Calculated properties

Crystal & System & Functional & Remark & Binding energy (positive if bound) relative to interstitial F 7.0 Å into the amorphous InGaZnO4 (Fermi level at the VBM of amorphous InGaZnO4) [eV] & Binding energy (positive if bound) relative to interstitial F 7.0 Å into the amorphous InGaZnO4 (Fermi level at mid-gap of amorphous InGaZnO4) [eV] & Binding energy (positive if bound) relative to interstitial F 7.0 Å into the amorphous InGaZnO4 (Fermi level at the CBM of amorphous InGaZnO4) [eV] \\
\hline
C on O's site with added F near the interface of amorphous SiO2 on amorphous InGaZnO4 (model 2) & 3.7 Å into the amorphous InGaZnO4 from interface 1 & DFT (r2SCAN) & one site in one model; includes a wider rearrangement of the stack; an unsure charge correction; not checked against measurements & 1.73 & 1.73 & 1.73 \\